Calculations on a polar o-phase (Pca21) Hf0.5Zr0.5O2 (111) layer between two grounded Rh (111) contacts (6 cation planes thick, ordered alloy, fcc Rh strained to fit the film, abrupt single-domain model, polarization counted from cubic fluorite, with 1/2 O removed for each outermost cation at its top interface, at the bottom electrode) with RPBE on r²SCAN+rVV10 geometries (remark: the same calculation in r2SCAN+rVV10 missed its lab check; includes any change in the interface's bonding) yield an electron barrier with polarization pointing away from the electrode minus that with it pointing toward the electrode of -0.13 eV. Calculations on a short-circuited capacitor of tetragonal P4mm PbZr0.5Ti0.5O3(001) with Ni-terminated NiAl(001) electrodes (17 cation planes thick, ending in (Zr,Ti)O2, ordered alloy, CsCl-type NiAl strained to fit the film, abrupt single-domain model) with RPBE on r²SCAN+rVV10 geometries (remark: the same calculation in r2SCAN+rVV10 missed its lab check; carriers spilled into the film in r2SCAN+rVV10, so barriers and fields reflect a pinned band edge, not the interface; includes any change in the interface's bonding) yield an electron barrier with polarization pointing away from the electrode minus that with it pointing toward the electrode of 1.27 eV. Calculations on the Mo(110)/w-Al0.67Sc0.33N(0001)/Mo(110) capacitor in short circuit (8 cation planes thick, ordered alloy with zigzag chains of the rarer cation, bcc Mo strained to fit the film, abrupt single-domain model, with Pt in place of the metal of the electrode's first plane at its top interface, at the bottom electrode) with TASK on r²SCAN+rVV10 geometries (remark: the same calculation in r2SCAN+rVV10 missed its lab check; an electrode reconstructed; includes any change in the interface's bonding) yield an electron barrier with polarization pointing away from the electrode minus that with it pointing toward the electrode of -0.34 eV. With TASK on r²SCAN+rVV10 geometries, we obtain for a metal–ferroelectric–metal stack (P4mm PbZr0.5Ti0.5O3 (001) film, TiC (001) electrodes, short-circuited) (17 cation planes thick, ending in (Zr,Ti)O2, ordered alloy, rock-salt TiC strained to fit the film, abrupt single-domain model) (remark: the same calculation in r2SCAN+rVV10 missed its lab check; the electrode is strained by up to 7.7%; carriers spilled into the film in r2SCAN+rVV10, so barriers and fields reflect a pinned band edge, not the interface; includes any change in the interface's bonding) an electron barrier with polarization pointing away from the electrode minus that with it pointing toward the electrode of 1.51 eV. Calculations on a shorted metal-ferroelectric-metal structure of Pca2_1 Hf0.5Zr0.5O2(001) with Ta-terminated TaN(111) as top and bottom electrodes (8 cation planes thick, ordered alloy, rock-salt TaN strained to fit the film, abrupt single-domain model, polarization counted from cubic fluorite, with 1/2 O removed and 1/2 N added for each outermost cation at its top interface, at the bottom electrode) with LDA on r²SCAN+rVV10 geometries (remark: the same calculation in r2SCAN+rVV10 missed its lab check; an electrode reconstructed; a band edge is near the Fermi level in r2SCAN+rVV10, so carriers may spill into the film; electrons in the film probably pin an interface's barrier; includes any change in the interface's bonding) yield an electron barrier with polarization pointing away from the electrode minus that with it pointing toward the electrode of -0.83 eV. With PBEsol on r²SCAN+rVV10 geometries, we obtain for a shorted capacitor of polar (Pca21) HfO2 (001) between Ti-ended TiB2(0001) electrodes (8 cation planes thick, AlB2-type TiB2 strained to fit the film, abrupt single-domain model, polarization counted from cubic fluorite) (remark: the same calculation in r2SCAN+rVV10 missed its lab check; includes any change in the interface's bonding) an electron barrier with polarization pointing away from the electrode minus that with it pointing toward the electrode of 0.33 eV. With LDA on r²SCAN+rVV10 geometries, we obtain for a shorted PbTiO3-based FeCAP (P4mm phase, (001) orientation) with Rh(001) electrodes (16 cation planes thick, ending in TiO2 below and PbO above, fcc Rh strained to fit the film, abrupt single-domain model, at the bottom electrode) (remark: the same calculation in r2SCAN+rVV10 missed its lab check; carriers spilled into the film in r2SCAN+rVV10, so barriers and fields reflect a pinned band edge, not the interface; includes any change in the interface's bonding) an electron barrier with polarization pointing away from the electrode minus that with it pointing toward the electrode of 1.05 eV. Calculations on (001)-oriented polar orthorhombic HfO2 (space group Pca2_1) between short-circuited (110)-oriented tungsten electrodes (8 cation planes thick, bcc W strained to fit the film, abrupt single-domain model, polarization counted from cubic fluorite) with r²SCAN+rVV10 (remark: this method missed its lab check; includes any change in the interface's bonding) yield an electron barrier with polarization pointing away from the electrode minus that with it pointing toward the electrode of -0.48 eV and an effective screening length of the electrodes of -0.036 Å. Calculations on a shorted capacitor of tetragonal (P4mm) PbZr0.5Ti0.5O3 (001) between Cr(001) electrodes (17 cation planes thick, ending in PbO, ordered alloy, bcc Cr strained to fit the film, abrupt single-domain model) with PBEsol on r²SCAN+rVV10 geometries (remark: the same calculation in r2SCAN+rVV10 missed its lab check; sensitive to spin; a band edge is near the Fermi level in r2SCAN+rVV10, so carriers may spill into the film; electrons in the film probably pin an interface's barrier; includes any change in the interface's bonding) yield an electron barrier with polarization pointing away from the electrode minus that with it pointing toward the electrode of -0.09 eV. With PBEsol with a finer k-mesh on r²SCAN+rVV10 geometries, we obtain for a shorted capacitor of tetragonal (P4mm) PbZr0.5Ti0.5O3 (001) between V(001) electrodes (16 cation planes thick, ending in (Zr,Ti)O2 below and PbO above, ordered alloy, bcc V strained to fit the film, single domain, at the bottom electrode) (remark: the same calculation in r2SCAN+rVV10 missed its lab check; the electrode is strained by up to 5.3%; a band edge is near the Fermi level in r2SCAN+rVV10, so carriers may spill into the film; an interface reacted; carriers spilled into the film in r2SCAN+rVV10, so barriers and fields reflect a pinned band edge, not the interface; includes any change in the interface's bonding) an electron barrier with polarization pointing away from the electrode minus that with it pointing toward the electrode of 0.33 eV. With RPBE on r²SCAN+rVV10 geometries, we obtain for (001)-oriented polar orthorhombic Hf0.5Zr0.5O2 (space group Pca2_1) between short-circuited (110)-oriented tungsten electrodes (8 cation planes thick, ordered alloy, bcc W strained to fit the film, abrupt single-domain model, polarization counted from cubic fluorite, with Mo in place of the metal of the electrode's first plane at its top interface, at the bottom electrode) (remark: the same calculation in r2SCAN+rVV10 missed its lab check; includes any change in the interface's bonding) an electron barrier with polarization pointing away from the electrode minus that with it pointing toward the electrode of -0.49 eV. Calculations on a polar o-phase (Pca21) ZrO2 (111) layer between two grounded Au (111) contacts (6 cation planes thick, fcc Au strained to fit the film, abrupt single-domain model, polarization counted from cubic fluorite) with PBEsol on r²SCAN+rVV10 geometries (remark: the same calculation in r2SCAN+rVV10 missed its lab check; the electrode is strained by up to 6.8%; an electrode reconstructed; includes any change in the interface's bonding) yield an electron barrier with polarization pointing away from the electrode minus that with it pointing toward the electrode of 0.28 eV. With spin-polarized r²SCAN+rVV10 on geometries relaxed without spin, we obtain for a shorted capacitor of polar (Pca21) Hf0.5Zr0.5O2 (001) between Ti-ended TiN(111) electrodes (8 cation planes thick, ordered alloy, rock-salt TiN strained to fit the film, abrupt single-domain model, polarization counted from cubic fluorite, with 1 O added for each outermost cation at its top interface, at the bottom electrode) (remark: the same calculation in r2SCAN+rVV10 missed its lab check; a band edge is near the Fermi level in r2SCAN+rVV10, so carriers may spill into the film; electrons in the film probably pin an interface's barrier; includes any change in the interface's bonding) an electron barrier with polarization pointing away from the electrode minus that with it pointing toward the electrode of 0.44 eV. With PBEsol on r²SCAN+rVV10 geometries, we obtain for a shorted capacitor of wurtzite Al0.67Sc0.33N (0001) between Pt(111) electrodes (8 cation planes thick, ordered alloy with zigzag chains of the rarer cation, fcc Pt strained to fit the film, abrupt single-domain model, with Ti in place of the metal of the electrode's first plane at its top interface, at the top electrode) (remark: the same calculation in r2SCAN+rVV10 missed its lab check; an electrode reconstructed; includes any change in the interface's bonding) an electron barrier with polarization pointing away from the electrode minus that with it pointing toward the electrode of -0.19 eV. Calculations on the Pd(001)/w-AlN(0001)/Pd(001) capacitor in short circuit (8 cation planes thick, fcc Pd strained to fit the film, abrupt single-domain model) with RPBE on r²SCAN+rVV10 geometries (remark: the same calculation in r2SCAN+rVV10 missed its lab check; includes any change in the interface's bonding) yield an electron barrier with polarization pointing away from the electrode minus that with it pointing toward the electrode of 0.45 eV. With RPBE on r²SCAN+rVV10 geometries, we obtain for (001)-oriented polar orthorhombic Hf0.5Zr0.5O2 (space group Pca2_1) between short-circuited (110)-oriented molybdenum electrodes (8 cation planes thick, ordered alloy, bcc Mo strained to fit the film, abrupt single-domain model, polarization counted from cubic fluorite, with Mg in place of all the outermost cations and 1 O removed for each outermost cation at its top interface, at the bottom electrode) (remark: the same calculation in r2SCAN+rVV10 missed its lab check; includes any change in the interface's bonding) an electron barrier with polarization pointing away from the electrode minus that with it pointing toward the electrode of 0.30 eV. Calculations on the Ta(110)/w-Ga0.67Sc0.33N(0001)/Ta(110) capacitor in short circuit (8 cation planes thick, ordered alloy with zigzag chains of the rarer cation, bcc Ta strained to fit the film, single domain) with LDA on r²SCAN+rVV10 geometries (remark: the same calculation in r2SCAN+rVV10 missed its lab check; the electrode is strained by up to 6.4%; an interface reacted; rough, as the potential in the film isn't linear; includes any change in the interface's bonding) yield an electron barrier with polarization pointing away from the electrode minus that with it pointing toward the electrode of 0.12 eV. With r²SCAN+rVV10, we obtain for a short-circuited capacitor of tetragonal P4mm PbTiO3(001) with Co-terminated CoAl(001) electrodes (16 cation planes thick, ending in TiO2 below and PbO above, CsCl-type CoAl strained to fit the film, abrupt single-domain model, at the top electrode) (remark: this method missed its lab check; carriers spilled into the film in r2SCAN+rVV10, so barriers and fields reflect a pinned band edge, not the interface; sensitive to spin; includes any change in the interface's bonding) an electron barrier with polarization pointing away from the electrode minus that with it pointing toward the electrode of 0.78 eV and an effective screening length of the electrodes of 0.047 Å. Calculations on the short-circuited TaC(111)/wz-ZnO(0001)/TaC(111) heterostructure with each electrode terminated by its Ta plane (8 cation planes thick, rock-salt TaC strained to fit the film, single domain) with RPBE on r²SCAN+rVV10 geometries (remark: the same calculation in r2SCAN+rVV10 missed its lab check; an interface reacted; sensitive to the k-mesh; carriers spilled into the film in r2SCAN+rVV10, so barriers and fields reflect a pinned band edge, not the interface; includes any change in the interface's bonding) yield an electron barrier with polarization pointing away from the electrode minus that with it pointing toward the electrode of -0.86 eV. Calculations on a shorted metal-ferroelectric-metal structure of Pca2_1 Hf0.5Zr0.5O2(001) with N-terminated NbN(111) as top and bottom electrodes (8 cation planes thick, ordered alloy, rock-salt NbN strained to fit the film, abrupt single-domain model, polarization counted from cubic fluorite) with r²SCAN+rVV10 (remark: this method missed its lab check; an electrode reconstructed; includes any change in the interface's bonding) yield an electron barrier with polarization pointing away from the electrode minus that with it pointing toward the electrode of -1.79 eV and an effective screening length of the electrodes of -0.104 Å.